Calculations on the (010) surface of MgTe2 (space group Pnnm) (14.1 Å film) with DFT (r2SCAN) yield an E$_{surf}$ of 0.33 J/m^2.
With hybrid DFT (HSE06), we obtain for a (001) surface slab of Pd$_4$Au$_5$ (thickness ≈ 12 Å, indexed as {100} in the underlying cubic cell, Cu substituted for the outermost Au) an average DOS within approximately ±0.2 eV of the Fermi level of 0.315 states/eV per atom.